Simulation summary

formula & space group & case & theory & γ$_{surf}$ [J m⁻²] \\
\hline
MgAu$_{2}$Ga(10$\bar{1}$0) slab & #194 & t$_{film}$ = 3.8 Å & r2SCAN meta-GGA & 1.2 \\